According to DFT-PBEsol, V substituting for Ti (next to 6 N) in Ti2Nb2CN3 in Pmmm (1 in 8) has a substitution energy E_sub of 1.71 eV.
According to DFT (LDA), substitutional As on the P site in wurtzite BP in P6_3mc (1 of 18 replaced) (remark: doubtful: it includes the strain energy of another functional's geometry) has a substitution energy E_sub of 0.96 eV.
At the DFT (LDA) level, substitutional Pb on the In site (next to 6 In and 6 Nb) in InNbTiC in P-6m2 (1 of 8 replaced) (remark: doubtful: it includes the strain energy of another functional's geometry) shows a substitution energy E_sub of 0.59 eV.
According to r2SCAN+D3(BJ), substitutional Se on the Cl site in CdI2-type MgCl2 (1-in-36 doping, with +1% equibiaxial strain parallel to (0001)) (remark: doubtful: it includes the strain energy of another functional's geometry) has a substitution energy E_sub of 3.36 eV.
At the DFT-PBEsol level, substitutional O on the N site (site 1 of 2) in beta-Si3N4 (1 of 16 replaced) (remark: doubtful: it includes the strain energy of another functional's geometry) shows a substitution energy E_sub of 1.17 eV.
According to RPBE, substitutional Mg on the Co site in Co2NiS4 in I4_1/amd (1 of 8 replaced) (remark: doubtful: it includes the strain energy of another functional's geometry) has a substitution energy E_sub of -0.11 eV.
At the DFT-PBE level, Bi substituting for Nb (site 3 of 3) in TaNbCN in Pm (1 in 6) (remark: doubtful: it includes the strain energy of another functional's geometry) shows a substitution energy E_sub of 6.80 eV.
At the PET-MAD-S 1.6 (machine-learned potential) level, N substituting for C (site 5 of 5) in Sn6C5Ge in P3m1 (1 in 15) (remark: doubtful: it includes the strain energy of another functional's geometry) shows a substitution energy E_sub of -1.12 eV.
At the DFT (LDA) level, Ta substituting for Mo in WMoTe4 in P-6m2 (1 in 4) (remark: doubtful: it includes the strain energy of another functional's geometry) shows a substitution energy E_sub of -0.05 eV.
According to MACE-MPA-0 (machine-learned potential), substitutional Au on the Zn site in ZnSe (1 of 16 replaced) has a substitution energy E_sub of 1.84 eV.
At the DFT (LDA) level, substitutional Pb on the Ga site (site 2 of 4) in Ga8Ca3 in C2/m (1 of 24 replaced) (remark: doubtful: it includes the strain energy of another functional's geometry) shows a substitution energy E_sub of 0.58 eV.
According to PBE+D3(BJ), As substituting for Se (next to 3 Mo) in TaMoSe4 in P-6m2 (1 in 16) has a substitution energy E_sub of 1.41 eV.